The reaction MoO2Cl2 → MoO2Cl2* (between the inhibitors) at a full inhibitor layer of butylamine (bound by BuNH2 → C4H10N* + ½ H2; 5.9 per nm²), less one molecule per cell, on Mo (110), bare (1.54 nm² surface unit cell) was studied in r2SCAN+rVV10 (remark: not checked against measurements; the inhibitors move aside, over an unknown barrier), where its reaction energy from the separated reactants to the adsorbed products equals -4.10 eV.
Within r2SCAN+rVV10//rev-vdW-DF2, the reaction CHCHCHCCHC* + O* → CCHCHCCHC* + OH* on Rh(111) (remark: not checked against measurements; the slab's lower magnetic state isn't used) is found to have a reaction energy relative to isolated adsorbed species, without coadsorbate interactions of -0.05 eV.
formation of cyclo[CCH(O)CH$_{2}$CH$_{2}$CCHCH$_{2}$CH]* and H* from cyclo[CCH(O)CH$_{2}$CH$_{2}$CCHCH$_{2}$CH$_{2}$]* on the Ru(0001) facet was studied in rev-vdW-DF2 (remark: not checked against measurements), where its reaction energy relative to isolated adsorbed species, without coadsorbate interactions equals -0.30 eV.
Within optB88-vdW//rev-vdW-DF2, the loss of one F atom from adsorbed BHF to the W(110) surface, leaving BH* and F* (remark: not checked against measurements) is found to have a reaction energy relative to isolated adsorbed species, without coadsorbate interactions of 0.09 eV.
the elementary step CH$_{3}$CH$_{2}$C* → CH$_{3}$CHC* + H* at the Co/Si-terminated (100) surface of CoSi was studied in rev-vdW-DF2 (remark: not checked against measurements), where its reaction energy relative to isolated adsorbed species, without coadsorbate interactions equals 0.36 eV.
the reaction Ti(N(CH3)2)4* + H* → Ti(N(CH3)2)3* + HN(CH3)2* on Al-terminated Al3Ti(110) was studied in rev-vdW-DF2 (remark: this method puts whole depositions too far uphill), where its reaction energy relative to isolated adsorbed species, without coadsorbate interactions equals -1.19 eV.
Within PBE0-D3(BJ) on r2SCAN+rVV10 geometries, the reaction B-O + HCl → B-Cl + H-O of one molecule with one B-O bond in B/P co-doped amorphous silica (3 B and 2 P per 14 Si, Si$_{28}$B$_{6}$P$_{4}$O$_{75}$ supercell) (for one 1.37 Å B–O bond chosen for a low-energy transition state, attacked B bonded to 3 O, leaving O bonded to 1 B and 1 Si with a bond angle of 127°) (remark: the same calculation in r2SCAN+rVV10 missed its lab check on reaction energies; the glass is a bond-switching model; the attacked bond doesn't fully break) is found to have a ΔE$_{rxn}$ (vs. free molecule + empty glass, negative = favourable) of 0.07 eV.
Within optB88-vdW//r2SCAN+rVV10, the reaction O-H* + Ta(NtBu)(NMe2)3 → O-Ta(NtBu)(NMe2)2* + HNMe2 (Ta(NtBu)(NMe2)3 = (tert-butylimido)tris(dimethylamido)tantalum) on methylated amorphous SiO2 (a model of SiOCH), with 2.8 Si-CH3 and 1.4 OH per nm² (1.45 nm² cell) (remark: not checked against measurements; one patch of a glass that a learned potential made; the slab may have a lower form) is found to have a reaction energy from the separated reactants to the adsorbed products of -2.37 eV, a ΔE$_{rxn}$ (separated reactants → separated products) of -1.66 eV and a gaseous product desorption energy of 0.71 eV.
The etch step *HfBr3 + HBr(g) → *HfBr3-Br + H (on 1 O) (HBr splitting its H-Br bond; once the site has reacted with 3 HBr) on bare amorphous HfO$_{2}$ surface (surface unit cell of 1.19 nm²) was studied in rev-vdW-DF2//r2SCAN+rVV10 (remark: not checked against measurements; a surface atom is also pulled from its site; one patch of a glass that a learned potential made; other bonds change too; the product isn't quite the equation's), where its reaction energy relative to the separated reactants equals -1.39 eV.
Within rev-vdW-DF2, F atom transfer from adsorbed Al(CH$_{3}$)$_{3}$F to the Al-terminated RuAl(100) surface, leaving Al(CH$_{3}$)$_{3}$* (remark: this method puts whole depositions too far uphill) is found to have a reaction energy relative to isolated adsorbed species, without coadsorbate interactions of 0.20 eV.
The etch step (*Ge)SiF3 → *GeF + SiF2(g) (SiF2 leaving; once the site has reacted with 2 F2) on Si$_{0.5}$Ge$_{0.5}$(100)-(2×1), with one F on each dimer atom (Si site, starting bonds (Å): F 1.56, F 1.59, F 1.59, Ge 2.36, cell 1.22 nm²) was studied in HSE06-D3(BJ)//r2SCAN+rVV10 (remark: r2SCAN+rVV10 missed its lab check on desorption; one random arrangement of the alloy; other bonds change too), where its ΔE to the separated products equals 3.36 eV.
Within optB88-vdW//rev-vdW-DF2, AlClI* → AlI* + Cl* on the Al-terminated θ-CuAl$_{2}$(001) surface (remark: this method puts whole depositions too far uphill) is found to have a reaction energy relative to isolated adsorbed species, without coadsorbate interactions of 0.20 eV.